Calculated properties

| Crystal | Case | Functional | Remark | Oxygen-17 quadrupolar coupling C_Q [MHz] | EFG asymmetry parameter η |
|---|---|---|---|---|---|
| amorphous InGaZnO4 of low density (5.53 g/cm³) | O atom (bonded to 1 In, 1 Ga and 1 Zn; 3.11 Å from the defect) at an O vacancy holding two H (charge 0; as two H on metals; the missing O was bonded to 1 In and 2 Ga; nearest metals Ga at 1.6 Å, In at 2.2 Å, Ga at 2.5 Å, Zn at 2.9 Å and Ga at 3.6 Å) | r2SCAN meta-GGA | such values missed their lab check; a learned potential made the glass | -4.22 | 0.83 |